First-principles data

formula  symmetry  case  functional  volume [Å³ per atom]
AuAgEu2As2  P-6m2  +3% uniaxial deformation along [1-100]  GGA-PBEsol  22.5